DFT results

Formula	System	Functional	Remark	Result
the intermediate in the aqueous cleavage of the Si-H bond of SiH(GeH3)(OH)-H (a cluster model of SiGe) by HF	3 further explicit waters, etchant at 1 mol/L, associative path; at this point: adduct	ωB97M-V/SMD//B3LYP-D4	-	WBI of the Si–H bond to the leaving group 0.90; intrinsic atomic orbital partial charge on the central silicon atom 0.95 e; IAO charge on the leaving H -0.19 e; new-bond Si–F Wiberg index 0.35
first transition state in the aqueous cleavage of the Si-H bond of Si(GeH3)3-H (a cluster model of SiGe) by NH2O⁻	3 further explicit waters, etchant at 1 mol/L, associative path; at this point: Si-O forms	ωB97M-V/SMD//B3LYP-D4	the vibrations don't confirm a saddle	WBI of the Si–H bond to the leaving group 0.95; intrinsic atomic orbital partial charge on the central silicon atom 0.22 e; IAO charge on the leaving H -0.11 e; forming-bond Si–O Wiberg index 0.07
the first intermediate in the aqueous cleavage of the Si-H bond of Si(OSiH3)(SiH3)2-H (a cluster model of silicon's native oxide) by water (helped by H3PO4)	3 further explicit waters, etchant at 1 mol/L, associative path; at this point: adduct	ωB97M-V/SMD//B3LYP-D4	-	WBI of the Si–H bond to the leaving group 0.76; intrinsic atomic orbital partial charge on the central silicon atom 0.73 e; IAO charge on the leaving H -0.26 e
intermediate in the aqueous oxidation of the Si-H bond of SiH2(CH3)-H (a cluster model of hydrogen-rich SiC or SiCO) by peracetic acid	3 further explicit waters, etchant at 1 mol/L, multistep oxidation; at this point: adduct	ωB97M-V/SMD//B3LYP-D4	-	WBI of the Si–H bond to the leaving group 0.88; intrinsic atomic orbital partial charge on the central silicon atom 0.89 e; IAO charge on the leaving H -0.20 e; new-bond Si–O Wiberg index 0.31
the first transition state in the aqueous oxidation of the Si-H bond of SiF3-H by H2O2 with HCl	3 further explicit waters, etchant at 1 mol/L, its parts already together, multistep oxidation; at this point: Si-O forms and H transfer	ωB97M-V/SMD//B3LYP-D4	-	WBI of the Si–H bond to the leaving group 0.84; intrinsic atomic orbital partial charge on the central silicon atom 1.79 e; IAO charge on the leaving H -0.21 e; forming-bond Si–O Wiberg index 0.33
intermediate in the aqueous oxidation of the Si-H bond of Si(SiH3)F2-H (a cluster model of silicon) by H2O2 with F⁻	3 further explicit waters, etchant at 1 mol/L, its parts already together, multistep oxidation; at this point: adduct	ωB97M-V/SMD//B3LYP-D4	-	WBI of the Si–H bond to the leaving group 0.83; intrinsic atomic orbital partial charge on the central silicon atom 1.31 e; IAO charge on the leaving H -0.22 e; new-bond Si–O Wiberg index 0.51
intermediate in the aqueous oxidation of the Si-H bond of Si(SiH3)3-H (a cluster model of silicon) by HO2⁻	4 further explicit waters, etchant at 1 mol/L, multistep oxidation; at this point: adduct	ωB97M-V/SMD//B3LYP-D4	-	WBI of the Si–H bond to the leaving group 0.72; intrinsic atomic orbital partial charge on the central silicon atom 0.22 e; IAO charge on the leaving H -0.28 e; new-bond Si–O Wiberg index 0.31
first transition state in the aqueous oxidation of the Si-H bond of Si(OSiH3)2(SiH3)-H (a cluster model of silicon's native oxide) by H2O2 with NH3	3 further explicit waters, etchant at 1 mol/L, its parts already together, multistep oxidation; at this point: Si-O forms and H transfer	ωB97M-V/SMD//B3LYP-D4	-	WBI of the Si–H bond to the leaving group 0.88; intrinsic atomic orbital partial charge on the central silicon atom 1.22 e; IAO charge on the leaving H -0.18 e; forming-bond Si–O Wiberg index 0.10
the second transition state in the aqueous cleavage of the Si-H bond of SiH(NH2)2-H (a cluster model of hydrogen-rich nitride or polysilazane) by HF	3 further explicit waters, etchant at 1 mol/L, associative path; at this point: Si-O forms and 2 H transfers	ωB97M-V/SMD//B3LYP-D4	-	WBI of the Si–H bond to the leaving group 0.87; intrinsic atomic orbital partial charge on the central silicon atom 1.31 e; IAO charge on the leaving H -0.21 e; forming-bond Si–O Wiberg index 0.10
second transition state in the aqueous oxidation of the Si-H bond of Si(GeH3)3-H (a cluster model of SiGe) by ClO⁻	3 further explicit waters, etchant at 1 mol/L, multistep oxidation; at this point: H-O forms, Si-H breaks and O-Cl breaks	ωB97M-V/SMD//B3LYP-D4	-	WBI of the Si–H bond to the leaving group 0.65; intrinsic atomic orbital partial charge on the central silicon atom 0.48 e; IAO charge on the leaving H -0.09 e
the second transition state in the aqueous cleavage of the Si-H bond of Si(SiH3)2(OH)-H (a cluster model of silicon) by NH2O⁻	3 further explicit waters, etchant at 1 mol/L, associative path; at this point: Si-H breaks and 2 H transfers	ωB97M-V/SMD//B3LYP-D4	-	WBI of the Si–H bond to the leaving group 0.16; intrinsic atomic orbital partial charge on the central silicon atom 1.00 e; IAO charge on the leaving H -0.34 e
second transition state in the aqueous oxidation of the Si-H bond of SiH3-H by H2O2 with F⁻	3 further explicit waters, etchant at 1 mol/L, its parts already together, multistep oxidation; at this point: H-O forms, Si-H breaks, O-O breaks and H transfer	ωB97M-V/SMD//B3LYP-D4	-	WBI of the Si–H bond to the leaving group 0.58; intrinsic atomic orbital partial charge on the central silicon atom 0.77 e; IAO charge on the leaving H -0.21 e
the third transition state in the aqueous cleavage of the Si-H bond of Si(OSiH3)(SiH3)2-H (a cluster model of silicon's native oxide) by HF with H3O⁺	3 further explicit waters, etchant at 1 mol/L, its parts already together, associative path; at this point: Si-H breaks and H transfer	ωB97M-V/SMD//B3LYP-D4	-	WBI of the Si–H bond to the leaving group 0.39; intrinsic atomic orbital partial charge on the central silicon atom 0.95 e; IAO charge on the leaving H -0.29 e
the second transition state in the aqueous oxidation of the Si-H bond of SiH(SiH3)2-H (a cluster model of silicon) by HO2⁻	6 further explicit waters, etchant at 1 mol/L, multistep oxidation; at this point: H-O forms, Si-H breaks and O-O breaks	ωB97M-V/SMD//B3LYP-D4	-	WBI of the Si–H bond to the leaving group 0.52; intrinsic atomic orbital partial charge on the central silicon atom 0.50 e; IAO charge on the leaving H -0.17 e
intermediate in the aqueous cleavage of the Si-H bond of SiH3-H by F⁻ with NH4⁺	3 further explicit waters, etchant at 1 mol/L, its parts already together, associative path; at this point: adduct	ωB97M-V/SMD//B3LYP-D4	-	WBI of the Si–H bond to the leaving group 0.75; intrinsic atomic orbital partial charge on the central silicon atom 0.72 e; IAO charge on the leaving H -0.30 e; new-bond Si–F Wiberg index 0.29
second transition state in the aqueous oxidation of the Si-H bond of Si-H on the dimer of a nine-atom cage cut from Si(100) and capped with H (a cluster model of silicon) by ClO⁻	3 further explicit waters, etchant at 1 mol/L, multistep oxidation; at this point: H-O forms, Si-H breaks and O-Cl breaks	ωB97M-V/SMD//B3LYP-D4	-	WBI of the Si–H bond to the leaving group 0.64; intrinsic atomic orbital partial charge on the central silicon atom 0.41 e; IAO charge on the leaving H -0.09 e